DFT results

cubic TiN(100) covered by cubic ScPt(110) by r²SCAN+rVV10 → work of separation 1.72 J/m², shortest distance across 2.25 Å, contact potential 0.859 eV
orthorhombic LaYO3(100) covered by cubic ZnTe(110), lattice match 2 by r²SCAN+rVV10 → work of separation 1.16 J/m², shortest distance across 1.92 Å, interface dipole 1.16 eV
Im-3m Li(100) on Pm-3n W(110), fit 4 by r²SCAN+rVV10 → work of separation 2.56 J/m², shortest distance across 2.65 Å, contact potential -1.63 eV
Fd-3m YPt2(110) on R-3m CaCN2(01-12) by r²SCAN+rVV10 (remark: this method failed a lab check: work of separation) → work of separation 1.21 J/m²
Pm-3m YAg(100) on I4mm BaSrTi2O6(110) [perovskite (100)] by r²SCAN+rVV10 (remark: this method failed a lab check: work of separation) → work of separation 3.11 J/m²
cubic Sr3SnO(110) covered by tetragonal Sn(100) by r²SCAN+rVV10 → work of separation 1.18 J/m², shortest distance across 2.86 Å, contact potential 2.16 eV
cubic Sc3InN(100) covered by cubic Li(100) by r²SCAN+rVV10 → work of separation 1.38 J/m², shortest distance across 2.01 Å, contact potential -0.361 eV
Fm-3m Pt(111) on C2/m MnPS3(001) by r²SCAN+rVV10 (remark: this method failed a lab check: work of separation) → work of separation 1.27 J/m²